First-principles data

Within r²SCAN+rVV10, C₉H₁₄AgN₅S₃ (space group #176) is found to have a volume of 9.8 Å3/atom.
C$_{15}$H$_{15}$NO$_4$ (space group P$\bar{1}$) was studied in r²SCAN+rVV10, where its volume equals 8.9 Å3/atom.
Within r2SCAN meta-GGA, InW4Se8 (space group F-43m) is found to have a volume of 21.4 Å3/atom.
La$_3$Al$_2$Si$_2$ (space group C2/m) was studied in r2SCAN meta-GGA, where its volume equals 25.2 Å3/atom.
Within r2SCAN meta-GGA, Ni$_5$GeAs$_2$ (space group Immm) is found to have a volume of 12.6 Å3/atom.
Rb$_2$CdVCl$_6$ (space group Fm$\bar{3}$m) was studied in r²SCAN+U+rVV10, where its volume equals 26.1 Å3/atom.
Cs2PbCrBr6 (space group I4/mmm) was studied in r²SCAN+U+rVV10, where its volume equals 34.9 Å3/atom.
Within r2SCAN meta-GGA, Ta$_4$Ir$_5$In (space group Pmmm) is found to have a volume of 16.1 Å3/atom.
Within r2SCAN meta-GGA, ScCuAuZn (space group F$\bar{4}$3m) is found to have a volume of 16.0 Å3/atom.
SbHCl$_6$ (space group P$\bar{1}$) was studied in r²SCAN+rVV10, where its volume equals 24.3 Å3/atom.
Within r2SCAN meta-GGA, VPd$_5$Au$_4$ (space group P4/mmm) is found to have a volume of 15.8 Å3/atom.
Within r²SCAN+rVV10, Fr$_2$Rb$_3$H$_5$ (space group C2/m) is found to have a volume of 29.2 Å3/atom.
Hf3RuZn2 (space group P4/mmm) was studied in r2SCAN meta-GGA, where its volume equals 17.4 Å3/atom.
Sr$_2$InGaO$_5$ (space group Cmc2$_1$) was studied in r2SCAN meta-GGA, where its volume equals 13.7 Å3/atom.
Ta2Co2Al (space group P4/mbm) was studied in r2SCAN meta-GGA, where its volume equals 14.4 Å3/atom.
K2AgMnBr6 (space group P21/c) was studied in r²SCAN+U+rVV10, where its volume equals 28.6 Å3/atom.